First-principles data

Formula, Space group, Theory, Result
Mn2IrSi, No. 119, r²SCAN, EFG V_zz (Si) 1.17 ×10²¹ V/m²; asymmetry parameter of the electric field gradient at Si 0.79
HgCo(SCN)4, No. 82, r²SCAN, per-atom electron population of the occupied N(2p) states 3.8; N 2p-band center vs. VBM (occupied states) -4.36 eV; per-atom electron population of the occupied S(3p) states 4.3; S 3p-band center vs. VBM (occupied states) -2.77 eV